Compound	Symmetry	Functional	Result
VCo3	Pm-3m	r²SCAN	formation enthalpy -0.01 eV atom⁻¹
trigonal ordered MoSSe0.5Te0.5	P3m1, no. 156	HSE	theoretical bandgap 0.00 eV